Computed values

Q: What does r²SCAN give for La3Ir3Sb4 in I-43d?
A: The absolute value of eQV_zz/h at the antimony nucleus is 107 MHz and the max. NQR freq. (Sb) is 32.1 MHz.